First-principles data

[DFT-HSE06] monoclinic Pd(NH₃)₄Cl₂·4NH₃ (space group P2₁/c, monoclinic): computed band-gap energy = 5.29 eV
[DFT-HSE06] triclinic Sr₄BiPt₄O₁₁ (space group P1̄, triclinic): computed band-gap energy = 0.78 eV
[DFT-r2SCAN] tetragonal SrAg₈Ga₄ (space group I4/mmm, tetragonal): computed band-gap energy = 0.00 eV
[DFT-HSE06] tetragonal La₂MgAu₄Sn₃ (space group P4̄m2, tetragonal): computed band-gap energy = 0.00 eV
[DFT-HSE06] tetragonal iridium(IV) oxide (space group P4₂/mnm, tetragonal): computed band-gap energy = 0.00 eV; vs experiment: band gap 0 eV (rutile, metallic, no gap)
[DFT-HSE06] tetragonal MnPaNSe₂ (space group P4/nmm, tetragonal): computed band-gap energy = 0.00 eV
[DFT-HSE06] orthorhombic Nb(S₂)(P₂S₆) (space group Cmce, orthorhombic): computed band-gap energy = 2.25 eV
[DFT-HSE06] LiRaPO4 (space group P31c): computed band-gap energy = 6.06 eV
[DFT-r2SCAN] Au6In5 (space group Cmmm): computed band-gap energy = 0.00 eV
[DFT-r2SCAN] orthorhombic SrPt₂In₄ (space group Pnma, orthorhombic): computed band-gap energy = 0.00 eV
[GW (G0W0@r²SCAN)] half-Heusler HfCoBi (space group F-43m): computed band-gap energy = 1.25 eV
[r²SCAN+rVV10] AuBi2 (space group Pa-3): computed band-gap energy = 0.00 eV
[r²SCAN+rVV10] C13H17ClN2O (space group P-1): computed band-gap energy = 3.99 eV
[DFT-HSE06] triclinic V₄OF₁₁ (space group P1̄, triclinic): computed band-gap energy = 2.90 eV
[DFT-HSE06] triclinic AgRuO₄ (space group P1̄, triclinic): computed band-gap energy = 1.29 eV
[DFT-HSE06] monoclinic Cs₂PaNpSe₄ (space group P2/m, monoclinic): computed band-gap energy = 0.00 eV
[DFT-HSE06] paracostibite (cobalt sulfoantimonide): computed band-gap energy = 1.00 eV; vs experiment: band gap 0.69 eV (thermal gap from high-temperature resistivity, Arrhenius fit of resistivity)
[DFT-HSE06] Ba4CePu3O12 (space group Im-3m): computed band-gap energy = 3.09 eV
[DFT-HSE06] monoclinic Cs₃CePm₂S₆ (space group C2/m, monoclinic) (remark: 4f levels left out): computed band-gap energy = 2.75 eV
[DFT-r2SCAN] monoclinic K₂Pd₂US₄ (space group C2/m, monoclinic): computed band-gap energy = 0.00 eV
[DFT-HSE06] rhombohedral Na₄Mn₃TaS₈ (space group R3̄m, rhombohedral): computed band-gap energy = 0.00 eV
[DFT-HSE06] WSe2 (space group P63mc): computed band-gap energy = 1.57 eV; vs experiment: WSe2 (phase not stated): band gap 1.2 eV (multilayer, approximate)
[DFT-HSE06] rhombohedral V₂Cr₂Al (space group R3̄m, rhombohedral): computed band-gap energy = 0.00 eV
[DFT-HSE06] orthorhombic BaCa₂MoN₄ (space group Pmn2₁, orthorhombic): computed band-gap energy = 3.53 eV
[DFT-HSE06] rhombohedral La₅Y₃S₈ (space group R3̄m, rhombohedral): computed band-gap energy = 0.00 eV
[DFT-HSE06] rhombohedral Ba₇Fe₅Ge₂O₂₀ (space group R3̄m, rhombohedral): computed band-gap energy = 0.00 eV
[DFT-r2SCAN] hexagonal Ca₆Pd₂Si (space group P6̄2m, hexagonal): computed band-gap energy = 0.00 eV
[r²SCAN+U] trigonal CeMn(PO₄)₂ (space group P3̄m1, trigonal): computed band-gap energy = 0.20 eV
[DFT-r2SCAN] orthorhombic Gd₃Si₂O₈Br (space group Ima2, orthorhombic): computed band-gap energy = 3.75 eV
[GW (G0W0@r²SCAN)] rhombohedral MgMnO₂ (space group R3̄m, rhombohedral): computed band-gap energy = 3.90 eV
[DFT-HSE06] trigonal LiUI₆ (space group P3̄1m, trigonal): computed band-gap energy = 1.68 eV
[DFT-HSE06] rhombohedral Mn₃Sn₂V(PO₄)₆ (space group R3, rhombohedral): computed band-gap energy = 2.28 eV